| crystal | symmetry | functional | bulk elastic modulus [GPa] |
|---|---|---|---|
| AgNa2KO2 | I4mm | MACE-MPA-0 (machine-learned potential) | 34 |